Crystal, Space group, Case, Functional, a [angstrom], Lattice parameter c [angstrom], Crystal density [g/cc], Average distance from each atom to its closest neighbor [angstrom], Shortest Nb–neighbor distance in the first coordination shell [angstrom], Longest Nb bond length in the first coordination shell [angstrom]
ZrNbN2, P-6m2, +3% biaxial strain in the (0001) plane, GGA-PBE, 3.162, 5.482, 7.420, 2.267, 2.252, 2.252